DFT results

| Compound | Symmetry | Case | Method | Remark | Formation energy E_f [eV] |
|---|---|---|---|---|---|
| TiNb5Al2C4 | P-3m1 | neutral Nb-on-Ti antisite, 48-atom cell, from the pure elements | HSE06 | doubtful: it includes the strain energy of another functional's geometry | 0.52 |
| Mo3Se7TeW | Pm, monoclinic | neutral Se_Mo (next to 4 Se and 2 Te), 24-atom supercell, referenced to the pure elements | rev-vdW-DF2 | doubtful: it includes the strain energy of another functional's geometry | 4.29 |
| YPt4GaAl2 intermetallic | R-3m, rhombohedral | neutral V_Y, 32-atom supercell, referenced to the pure elements | r2SCAN | - | 5.67 |
| monoclinic Na5PuO6 | C2/m | neutral Pu-on-Na antisite (site 2 of 3), relative to the pure elements, supercell of 36 atoms | PBEsol | - | -4.41 |
| CoAl3 | P63/mmc | neutral Al-on-Co antisite, 32-atom cell, Al-rich | PBEsol | - | 2.35 |
| Ag3TaSSe3 | R3m | neutral Ag vacancy, 32-atom cell, from the pure elements | PET-MAD-S 1.6 (machine-learned potential) | - | 0.73 |
| Ca2PdZn3Al4 | P-4m2 | neutral Zn-on-Al antisite (site 3 of 3), 30-atom cell, from the pure elements | HSE06 | doubtful: it includes the strain energy of another functional's geometry | 0.29 |
| Sr2RuZnO6 (strontium ruthenium zinc oxide) | I4/m, tetragonal | neutral V_Zn, 40-atom supercell, referenced to the pure elements | r2SCAN | - | 4.67 |